Calculated properties

- complexation equilibrium Au(H2O)2⁺ + C3H4N2 = Au(C3H4N2)(H2O)⁺ + H2O in aqueous medium, ligand, in any protonation state: imidazole: ωB97M-V/SMD//B3LYP-D4 with 12 explicit outer waters plus a DLPNO-CCSD(T) correction found without them (remark: the same calculation in ωB97M-V/SMD missed its lab check; the method's mean absolute error on like measurements is 2.3 log units) common logarithm of the equilibrium binding constant at 25 °C 11.1
- zinc-blende gallium(III) arsenide (space group F-43m, #216), P on the Ga site, total magnetic moment 0 μB for q = +2 and 1 μB for q = +1: HISS (remark: such values missed their lab check) vertical PL energy, conduction band electron captured by the defect at q = +2 0.56 eV, E_abs for electron photoemission to the conduction band from q = +1 (vertical) 1.00 eV, vertical optical emission energy, defect to valence band, charge +1 before capture 0.72 eV, vertical hole photoionization energy of the defect in charge state +2 1.15 eV
- [Ge(OH)3]⁻ dissolved in water, TPY-3 geometry, singlet spin state: B3LYP-D4/C-PCM with no outer waters shortest distance from Ge to a coordinated hydroxide oxygen 1.905 Å, length of the longest germanium–hydroxide bond 1.927 Å
- acid hydrolysis of the Si–N bond in the silicon nitride cluster model Si(NH2)2F-NHSiH3 by H3O⁺ in aqueous solution, explicit solvation by 3 further H2O, 1 mol dm⁻³ etchant, by an associative mechanism: ωB97M-V/SMD//B3LYP-D4 (remark: this method missed its lab check; probably overstates the barrier, as another protonated group would leave first; ωB97M-V's Si-N barriers are far below those from measured etch rates) gas-phase electronic component of the free-energy barrier at 25 °C 40.3 kJ/mol, continuum solvation contribution to ΔG‡ at 25 °C -4.6 kJ/mol, ΔZPVE term in ΔG‡ (25 °C) -8.9 kJ/mol, thermal enthalpy part of the Gibbs energy barrier at 25 °C -6.4 kJ/mol, entropic component of the activation free energy (−TΔS, 25 °C) 13.8 kJ/mol
- isolated neutral Ar–Os atom pair, lowest-energy electronic solution found, vs. two non-interacting atoms: scalar-relativistic r2SCAN (remark: not checked against measurements; lacks spin-orbit coupling, which matters here) potential energy of interaction with the atoms 1 Å apart 139.9 eV, potential energy of interaction with the atoms 1.1 Å apart 88.71 eV, potential energy of interaction with the atoms 1.2 Å apart 57.31 eV, potential energy of interaction with the atoms 1.3 Å apart 37.46 eV, potential energy of interaction with the atoms 1.4 Å apart 24.67 eV, potential energy of interaction with the atoms 1.5 Å apart 16.37 eV
- cyclo[C(O)CH2CHCHCHCHCHCH](ads) + O(ads) → cyclo[C(O)CHCHCHCHCHCHCH](ads) + OH(ads) on Cu(111): RPBE//rev-vdW-DF2 (remark: not checked against measurements) reaction energy for separately adsorbed reactants and products -0.30 eV
- amorphous Si3N4 with 4.3 NH2 and 4.3 NH per nm², reaction N-H* + Ru(EtCp)2 → N-Ru(EtCp)* + EtCpH (Ru(EtCp)2 = bis(ethylcyclopentadienyl)ruthenium) at a full inhibitor layer of trichloro(propyl)silane (bound by Si(nPr)Cl3 + H* → SiC3H7Cl2* + HCl; 2.6 per nm²), 1.16 nm² cell: optB88-vdW//r2SCAN+rVV10 (remark: not checked against measurements; its edge-sharing tetrahedra may be unusually reactive; one patch of a glass that a learned potential made; the slab has a lower form) final-state energy with products adsorbed, relative to reactants at infinite separation 1.69 eV, ΔE_rxn (separated reactants → separated products) 2.02 eV
- gaseous PdO(OH)⁺, triplet, cation of: hydroxooxopalladium: B2GP-PLYP-D3(BJ)//ωB97X-D3(BJ) E_el(quintet) − E_el(triplet) 0.15 eV
- α-Al2O3 (space group R-3c), vacancy of Al next to interstitial H, charge -1, spin 1/2, about C1 symmetry, nucleus: Al with 6 O at 1.84 to 1.99 Å, 1.87 Å from the atom with the most spin: PBEsol on HSE06 geometries ²⁷Al quadrupolar coupling constant -1.81 MHz, spin-up minus spin-down electron count in the atom's Voronoi cell -0.002 electrons
- amorphous indium gallium zinc oxide with an atomic ratio of In:Ga:Zn = 1:3:6, O atom (neighbours Ga at 1.85 Å (which has 3 O), Ga at 1.88 Å (4 O), Zn at 1.98 Å (5 O); 2.97 Å from the defect) at an O vacancy (charge +1; the missing O was bonded to 1 In, 1 Ga and 1 Zn; nearest metals Ga at 2.1 Å, In at 2.1 Å, Zn at 2.5 Å, Zn at 3.2 Å and Ga at 3.4 Å): r2SCAN (remark: not checked against measurements; a learned potential made the glass; this form is never the stable one in HSE06) Fermi contact coupling A_iso of ¹⁷O -69.4 MHz, principal ¹⁷O HFCC (smallest in magnitude) -58.1 MHz, intermediate-magnitude principal value of the ¹⁷O hyperfine tensor -58.5 MHz, ¹⁷O hyperfine principal value (largest in magnitude) -91.4 MHz
- InEt3 adsorbed on hydroxylated β-Ga2O3(010), with 5.8 terminal OH and 5.8 bridging OH per nm², undissociated, 0.73 molecules/nm²: r2SCAN+rVV10 minimum In-O distance between adsorbate In and surface O 2.35 Å, largest change in d(In–C) from the free to the adsorbed molecule 0.037 Å
- SiCl3 adsorbed on Si-terminated tetragonal MoSi2(112) precovered with 16.9 F per nm², 1.24 nm² cell: rev-vdW-DF2 (remark: this method missed its lab check on clean surfaces; the surface itself rearranges; the layer rearranges into a higher form than its reference, and a lower one may exist; an adsorbed state may be short-lived; may include a further rebuilding of the surface) change in E_ads with respect to the pristine surface (positive = less strongly bound) 1.92 eV